Simulation summary

compound, space group, case, method, remark, magnetic moment [μB/atom]
PdNi7, "P-6m2, #187", -, BEEF-vdW, -, 0.6
infinite-layer CaFeO2, "P4/mmm, #123", -, TPSS, -, 0.8
NbCo4Ge3, "I4/mmm, #139", -, r2SCAN, doubtful: it relaxed to a cell whose proportions differ from the given one's by over 8%, 0.6
KNaUCl6, "Cm, #8", -, N12-SX, -, 0.2
ReFeRhGe, "F-43m, #216", -, mBEEF, -, 0.9
MnFe5Pd2, "Pmmm, #47", -2% biaxial strain parallel to (001), r2SCAN, -, 2.4
Co7Ga, I4/mmm, -, r2SCAN, -, 1.5
PtNi6Ge, P-6m2, spins alternating (0001) planes, PBEsol, -, 0.2